Calculated properties

r2SCAN gives AuPd [I4$_1$/amd] (remark: without LO-TO splitting) a highest zone-center phonon of 180 cm-1.